formula	space group	method	result
monoclinic Cs₂CuI₆Pu	C2/m	r²SCAN+rVV10	m_h* along c 6.5 mₑ; b-axis hole effective mass 14 mₑ
BaSrAuGe2Si	Fmmm	r²SCAN	resistivity × MFP, worst axis 140 ×10⁻¹⁶ Ω m²
monoclinic AgC₂O₆Tl₂	C2/m	r²SCAN	conduction-band effective mass 0.57 mₑ
orthorhombic Co₃Si	Cmcm	r²SCAN	bulk modulus 227 GPa
BaSrSi4	Pnma	r²SCAN + spin-orbit coupling	r²SCAN bandgap including SOC 1.01 eV
CsMoO2F3	Imma	HSE	theoretical band gap 5.15 eV
hexagonal Al₃Rh₂RuSc₃	P-62m	r²SCAN	bulk modulus 127 GPa
orthorhombic NiO₆Pa₂	Pnnm	r²SCAN+U	magnitude of the Ni spin magnetic moment with spin-orbit coupling 1.69 Bohr magnetons
triclinic AgBr₃Pd	P-1	r²SCAN+rVV10	ΔE_f -0.39 eV per atom
trigonal AgCsI₈In₂	P-3	r²SCAN+rVV10	Cs 5p orbital occupancy per atom 6.0; occupied Cs 5p band centre relative to the VBM -7.76 eV; Ag 4d orbital occupancy per atom 9.9; occupied Ag 4d band centre relative to the VBM -2.66 eV; In 5s orbital occupancy per atom 1.1; occupied In 5s band centre relative to the VBM -6.05 eV
rhombohedral BeK₂P₂Rb₂	R-3m	r²SCAN+rVV10	conduction-band effective mass 0.33 mₑ
orthorhombic N₃PuRa₂	Cmcm	r²SCAN	magnitude of the Pu spin magnetic moment with spin-orbit coupling 2.10 Bohr magnetons
tetragonal FeGa₂MgRu₄	P4/mmm	r²SCAN	d ln M/d ln V 0.98; bulk modulus 202 GPa
orthorhombic AsPrS	Pnma	r²SCAN	g(E_F) 0.004 per eV per atom
triclinic As₂O₇Si₂	P-1	HSE	theoretical band gap 6.02 eV
Na2SrPbF6	R3	r²SCAN shifted to the HSE06 gap	static index of refraction (electronic only) 1.54; high-frequency relative permittivity 2.38; RI at 589 nm 1.56; zero-frequency electronic birefringence Δn(0) 0.004; birefringence value (Δn) at λ = 589 nm 0.004; reciprocal dispersive power 46
tetragonal Cu₂STe	P-4m2	r²SCAN	real part ε_1 of the complex permittivity for 633 nm light -6.4; ε″(633 nm) 1.9
SrCu3Sn2	C2/m	r²SCAN	absorptive part of the interband relative permittivity at 3 eV 12; absorptive part of the interband relative permittivity at 5 eV 5.8
FeSi-type SbZr	-	r²SCAN	CIELAB lightness 74; CIELAB red-green coordinate a* -1; yellowness (b*) 3; CIELAB chroma C* 4
orthorhombic La₃Ni	Pnma	r²SCAN	d ln M/d ln V 22.1; bulk modulus 23.5 GPa
monoclinic CeP₂Rb₃S₈	P2₁	r²SCAN+rVV10	theoretical lowest direct bandgap 0.91 eV
orthorhombic Ag₃In	Pmm2	r²SCAN	ħω_p (intraband, unscreened) 7.91 eV; minimum unscreened ħω_p over polarizations 7.25 eV; Q_LSP (−ε′/ε″) at 633 nm 1.6; solar-weighted absorptance of an optically thick sample 20 %; VLT (10 nm film) 29 %; hyperbolic window width 0.00 eV
rhombohedral N₂P₂Th₃	R-3m	r²SCAN	in-plane (ab) electron effective mass 0.54 mₑ; m_e*[001] 3.4 mₑ
orthorhombic H₅OsY	Cmcm	r²SCAN	theoretical slope of the minimum direct gap vs. ln(V/V_0) -0.33 eV; bulk modulus 91.6 GPa